First-principles data

Compound & System & Functional & Remark & Result \\
\hline
CH$_{2}$CHCH$_{2}$(a) → CH$_{2}$CHCH(a) + H(a) on the Rh(211) facet & - & rev-vdW-DF2 & this method missed its lab check & activation barrier from the adsorbed reactant 0.68 eV \\
reaction Al(N(CH3)2)(Cp)* → Al(Cp)* + N(CH3)2* on Al-terminated γ-TiAl(110) & - & rev-vdW-DF2 & this method missed its lab check & activation barrier from the adsorbed reactant 0.93 eV \\
MoOCl$_{4}$* → MoOCl$_{3}$* + Cl* on Mo(110) precovered with 10.7 Si/nm² & lateral cell area: 1.12 nm² & rev-vdW-DF2 & this method missed its lab check on clean surfaces' barriers; the surface itself rearranges; an adsorbed state may be short-lived; it may split as it lands; a ligand has nearly left the adsorbed molecule & activation barrier from the adsorbed reactant 0.27 eV \\
dissociation of adsorbed SiCl$_{2}$ into adsorbed SiCl and an adsorbed Cl atom on Si-terminated PtSi(011) (axes b < a < c) & - & rev-vdW-DF2 & this method missed its lab check & activation barrier from the adsorbed reactant 0.37 eV; energy of the transition state relative to the gas-phase reactant -1.75 eV \\
reaction Sc(Me-amd)2* → Sc(CH3NC(CH3)NCH2)(Me-amd)* + H* on Al/Sc-terminated Al3Sc(111) & Me-amd: N,N'-dimethylacetamidinate & optB88-vdW//rev-vdW-DF2 & the same calculation in rev-vdW-DF2 missed its lab check & activation barrier from the adsorbed reactant 0.98 eV \\
the reaction CH2CCC* → CH2C* + C2* on Ru(10-15) & - & optB88-vdW//rev-vdW-DF2 & the same calculation in rev-vdW-DF2 missed its lab check & activation barrier from the adsorbed reactant 1.05 eV \\
Ir(PF$_{3}$)* → Ir* + PF$_{3}$* on the Ir(111) surface & - & optB88-vdW//rev-vdW-DF2 & the same calculation in rev-vdW-DF2 missed its lab check & activation barrier from the adsorbed reactant 0.57 eV \\
CH$_{3}$N(C)CH$_{2}$C(ads) → CH$_{3}$NC(ads) + CH$_{2}$C(ads) on mixed-terminated (Al/Co) CoAl(110) & - & rev-vdW-DF2 & this method missed its lab check & activation barrier from the adsorbed reactant 1.04 eV \\